Calculated properties

elementary step cyclo[CH2CH2CHCHCH]* → c-C5H6* + H* on the silicon-terminated Mo5Si3(110) surface; rev-vdW-DF2 (remark: not checked against measurements); reaction energy (each species adsorbed separately): -0.35 eV
clean (111) surface of Ir, reaction O2 → O* + O* (dissociative adsorption), 1.02 nm² cell; rev-vdW-DF2//r2SCAN+rVV10 (remark: not checked against measurements; its electronic state is in doubt); reaction energy (from the separated reactants to the product): -2.52 eV
hydrogenated amorphous silicon carbide (a-SiC:H, 42 at.% H, Si40C44H60 cell), reaction Si-CH3 + CH3OH → Si-OCH3 + CH4 of one molecule with one Si-CH3 bond, mean over 3 typical bonds; rev-vdW-DF2 on r2SCAN+rVV10 geometries (remark: the same calculation in r2SCAN+rVV10 missed its lab check on reaction energies; the glass is a bond-switching model); reaction energy (from the free gas and the empty glass, with the by-product removed to the gas, negative if favourable): -1.16 eV
Langmuir–Hinshelwood reaction between N2H4* and I* giving NH2NH* and HI* on Mo/N-terminated beta-Mo2N(001); RPBE//rev-vdW-DF2 (remark: not checked against measurements); reaction energy (each species adsorbed separately): 1.68 eV
the reaction Ti(Cp)* + H* → Ti* + CpH* on Si/Ti-terminated C54-TiSi2(131) (axes a < b < c); optB88-vdW//rev-vdW-DF2 (remark: this method puts whole depositions too far uphill); reaction energy (each species adsorbed separately): 1.53 eV
conversion of Ta(CH3)3(NH)Cl2* + H* to Ta(CH3)2(NH)Cl2* + CH4* on the N termination of ε-TaN(10-11); r2SCAN+rVV10//rev-vdW-DF2 (remark: this method puts whole depositions too far uphill); reaction energy (each species adsorbed separately): -0.94 eV
loss of one H atom from adsorbed CH3CH2CH2 to the Hf/N-terminated HfN(100) surface, leaving CH3CHCH2* and H*; r2SCAN+rVV10//rev-vdW-DF2 (remark: not checked against measurements); reaction energy (each species adsorbed separately): 0.06 eV
elementary step *Al(CH3)3 + *RhCl(PF3)2 → *Al(CH3)3Cl + *Rh(PF3)2 on the Rh(100) surface; rev-vdW-DF2 (remark: this method puts whole depositions too far uphill; a bond is so stretched that an adsorbate may be little more than its pieces; a ligand is bound by another atom than usual); reaction energy (each species adsorbed separately): 1.09 eV
bare m-WO3(001) surface, etch step COF2(g) → COF (on 1 O) + F (on 1 W) (COF2 breaking its C-F bond), 1.08 nm² cell; r2SCAN+rVV10 (remark: not checked against measurements); reaction energy (from the separated reactants to the product): -0.70 eV
*CH3OH → *CH2OH + *H on CH2CHCHCH2*-precovered Ru(0001), 2.0 CH2CHCHCH2* nm⁻², 1.02 nm² cell; r2SCAN+rVV10//rev-vdW-DF2 (remark: not checked against measurements); reaction energy (each species adsorbed separately): -0.27 eV
Si3H8* → SiH3SiHSiH3* + H* on F-precovered, Si-terminated Mo3Si(110) (14.8 F/nm²), 1.35 nm² cell; RPBE//rev-vdW-DF2 (remark: not checked against measurements; the surface itself rearranges; the layer rearranges into a lower form than its reference; it may split as it lands; may include a further rebuilding of the surface); reaction energy (each species adsorbed separately): 1.22 eV
step in which adsorbed NH3 and adsorbed F react to give adsorbed NH2 and adsorbed HF on Co/Si-terminated CoSi2(110); optB88-vdW//rev-vdW-DF2 (remark: not checked against measurements); reaction energy (each species adsorbed separately): 1.03 eV